Computed values

| Crystal | Space group | Functional | Result |
|---|---|---|---|
| hexagonal Sc$_{3}$Ag$_{3}$Ge$_{2}$Si | P-62m, No. 189 | r2SCAN | Sc 3d partial density of states at the Fermi level per eV per Sc atom 0.33; Ag 4d partial density of states at the Fermi level per eV per Ag atom 0.016; Ge 4s partial density of states at the Fermi level per eV per Ge atom 0.001; Ge 4p partial density of states at the Fermi level per eV per Ge atom 0.024; Si 3p partial density of states at the Fermi level per eV per Si atom 0.14 |
| triclinic AuRu(PO$_{4}$)$_{2}$ | P-1, No. 2 | r2SCAN | E_above_hull 60 meV per atom; cohesive energy 4.86 eV per atom; density ρ 5.28 g/cc; formation energy per atom including spin-orbit coupling -1.594 eV per atom |
| tetragonal K$_{2}$MnBr$_{4}$Cl$_{2}$ | I4/mmm, No. 139 | HSE06 | largest sphere-integrated Mn moment magnitude 3.35 μ_B |
| MgFeF5 | C2/c | r2SCAN+U | single-crystal elastic constant C11 197 GPa; single-crystal elastic constant C12 24.7 GPa; single-crystal elastic constant C13 59.2 GPa; single-crystal elastic constant C22 168 GPa; single-crystal elastic constant C23 51.7 GPa; single-crystal elastic constant C33 132 GPa |